{"compound": "monoclinic Sn2GeSi", "space_group": "Cm", "system": "[100] axis strained uniaxially by -0.8%", "method": "PET-OMat-S (machine-learned potential)", "strain energy [meV per atom]": 0.478, "uniaxial stress (+ tensile, − compressive) [GPa]": -0.663}
{"compound": "infinite-layer CaCoO2", "space_group": "P4/mmm", "system": "[100] axis strained uniaxially by -0.8%", "method": "rigid-ion Morse (force field)", "strain energy [meV per atom]": 0.468, "uniaxial stress (+ tensile, − compressive) [GPa]": -1.553}
{"compound": "In2Ga3AlAs6", "space_group": "P1", "system": "+2.4% biaxial strain in the (001) plane, other dimensions held", "method": "DFT-PBEsol", "remark": "doubtful: it relaxed to a cell whose proportions differ from the given one's by over 8%", "strain energy [meV per atom]": 12.78, "direction-averaged in-plane stress σip (positive for tension) [GPa]": 3.376}
{"compound": "θ-Al2O3", "space_group": "C2/m", "system": "-0.5% uniaxial strain along [010]", "method": "rigid-ion Morse (force field)", "strain energy [meV per atom]": 0.214, "uniaxial stress (+ tensile, − compressive) [GPa]": -1.578}
{"compound": "fluorite cadmium fluoride", "space_group": "Fm-3m", "system": "biaxially strained by -3.6% in the (001) plane", "method": "MACE-MPA-0 (machine-learned potential)", "strain energy [meV per atom]": 18.49, "direction-averaged in-plane stress σip (positive for tension) [GPa]": -6.158}
{"compound": "Cu2InGaSe4", "space_group": "I-4", "system": "+1.5% shear strain between [001] and [100]", "method": "DFT-PBEsol", "strain energy [meV per atom]": 0.541, "shear component of the stress tensor [GPa]": 0.516}
{"compound": "YFe3", "space_group": "R-3m", "system": "+1.5% uniaxial strain along [0001], other dimensions held", "method": "CHGNet 0.3.0 (machine-learned potential)", "strain energy [meV per atom]": 1.715, "uniaxial stress (+ tensile, − compressive) [GPa]": 2.394}
{"compound": "trigonal Co3Al", "space_group": "P-3m1", "system": "[11-20] axis strained uniaxially by -1%", "method": "EAM (force field)", "strain energy [meV per atom]": 0.132, "uniaxial stress (+ tensile, − compressive) [GPa]": -0.496}
{"compound": "zinc-blende copper(I) bromide", "system": "[111] axis strained uniaxially by -1%", "method": "optB86b-vdW", "strain energy [meV per atom]": 0.288, "uniaxial stress (+ tensile, − compressive) [GPa]": -0.406}
{"compound": "FeB-type TiSi", "space_group": "Pnma", "system": "+1% uniaxial strain along [010]", "method": "PET-OMat-S (machine-learned potential)", "strain energy [meV per atom]": 0.865, "uniaxial stress (+ tensile, − compressive) [GPa]": 1.933}
{"compound": "In5PAs4", "space_group": "I-4m2", "system": "+3% uniaxial strain along [110]", "method": "GFN1-xTB (tight binding)", "strain energy [meV per atom]": 2.389, "uniaxial stress (+ tensile, − compressive) [GPa]": 0.969}
{"compound": "tetragonal Y2BiO2", "space_group": "I4/mmm", "system": "ε_biax = +1.5% in the (001) plane, all other strains zero", "method": "DFT-PBEsol", "strain energy [meV per atom]": 5.737, "direction-averaged in-plane stress σip (positive for tension) [GPa]": 3.006}
{"compound": "tetragonal CdZn4Se5", "space_group": "I-4m2", "system": "[110] axis strained uniaxially by +1.6%", "method": "Stillinger-Weber (force field)", "strain energy [meV per atom]": 1.189, "uniaxial stress (+ tensile, − compressive) [GPa]": 1.014}
{"compound": "orthorhombic PdAuSn8", "space_group": "C222", "system": "biaxially strained by -2.25% in the (001) plane", "method": "DFT (r2SCAN)", "remark": "doubtful", "strain energy [meV per atom]": 10.16}
{"compound": "orthorhombic BaCaTi2O6", "space_group": "Pmm2", "system": "[010] axis strained uniaxially by +3%", "method": "rigid-ion Morse (force field)", "remark": "doubtful", "strain energy [meV per atom]": 4.978, "uniaxial stress (+ tensile, − compressive) [GPa]": 4.231}
{"compound": "tetragonal TiNbN2", "space_group": "P4/mmm", "system": "biaxially strained by -0.8% in the (001) plane", "method": "PET-OMAD-S (machine-learned potential)", "strain energy [meV per atom]": 2.575, "direction-averaged in-plane stress σip (positive for tension) [GPa]": -5.265}
{"compound": "In2SiGeO7", "space_group": "Cm", "system": "-1.6% uniaxial strain along [001]", "method": "MACE-MPA-0 (machine-learned potential)", "strain energy [meV per atom]": 1.292, "uniaxial stress (+ tensile, − compressive) [GPa]": -1.958}
{"compound": "tetragonal NaLaTi2O6 (sodium lanthanum titanate)", "space_group": "P4/mmm", "system": "[110] axis strained uniaxially by -0.8%", "method": "PET-OMAD-S+D3(BJ) (machine-learned potential)", "strain energy [meV per atom]": 0.573, "uniaxial stress (+ tensile, − compressive) [GPa]": -2.051}
{"compound": "rhombohedral Bi5Sb3", "space_group": "R3m", "system": "[11-20] axis strained uniaxially by +0.8%", "method": "r2SCAN+D4", "strain energy [meV per atom]": 0.303, "uniaxial stress (+ tensile, − compressive) [GPa]": 0.448}
{"compound": "hexagonal Zn2InAlO5", "space_group": "P63/mmc", "system": "biaxially strained by +1% in the (0001) plane", "method": "DFT (r2SCAN)", "strain energy [meV per atom]": 2.010, "direction-averaged in-plane stress σip (positive for tension) [GPa]": 2.787}
{"compound": "Pt2CuAl", "space_group": "P4/mmm", "system": "+1.5% uniaxial strain along [110]", "method": "EAM (force field)", "remark": "doubtful: it relaxed to a cell whose proportions differ from the given one's by over 8%", "strain energy [meV per atom]": 1.684, "uniaxial stress (+ tensile, − compressive) [GPa]": 2.538}
{"compound": "rhombohedral TaNbVC2", "space_group": "R3m", "system": "[0001] axis strained uniaxially by +1.5%", "method": "PET-OMAD-S (machine-learned potential)", "strain energy [meV per atom]": 2.718, "uniaxial stress (+ tensile, − compressive) [GPa]": 4.666}
{"compound": "orthorhombic Ni3Sn2", "space_group": "Pnma", "system": "biaxially strained by +1% in the (001) plane", "method": "PET-MAD-S 1.6 (machine-learned potential)", "strain energy [meV per atom]": 2.196, "direction-averaged in-plane stress σip (positive for tension) [GPa]": 2.316}
{"compound": "monoclinic SnGeSe4", "space_group": "P21/c", "system": "[010] axis strained uniaxially by +1.6%", "method": "PET-OMat-S (machine-learned potential)", "strain energy [meV per atom]": 0.716, "uniaxial stress (+ tensile, − compressive) [GPa]": 0.531}